Calculated properties

clean (0001) surface of ruthenium, reaction HCOOH → O2CH* + H* (by O-H scission), 1.01 nm² cell by rev-vdW-DF2//r2SCAN+rVV10 (remark: not checked against measurements) => reaction energy (from the separated reactants to the adsorbed products) -1.81 eV
reaction of adsorbed HI with adsorbed F to form adsorbed HF and adsorbed I on molybdenum (110) by r2SCAN+rVV10//rev-vdW-DF2 (remark: not checked against measurements) => reaction energy (each species adsorbed separately) -0.79 eV